Simulation summary

Fe4As3PSe4 (space group P-1), P-1 chemical order, 50% hetero-pairs by r2SCAN -> hole effective mass (harmonic mean over directions) 1.708 m_0, energy relative to the P1 ordering with 50% unlike pairs -1.516 meV atom⁻¹
YAgSe2 (space group R-3m), on the lattice of ScAgSe2 by r2SCAN -> hole effective mass (harmonic mean over directions) 0.288 m_0
HfS3 (space group P21/m), -1.5% uniaxial strain along [100] by LDA -> hole effective mass (harmonic mean over directions) 0.675 m_0, strain energy 1.824 meV atom⁻¹, stress along the uniaxial loading direction (positive for tension) -2.112 GPa
Mg4SnSiO8 (space group P3m1), -2% uniaxial strain along [1-100] by PBEsol -> hole effective mass (harmonic mean over directions) 3.658 m_0, strain energy 1.681 meV atom⁻¹, stress along the uniaxial loading direction (positive for tension) -2.429 GPa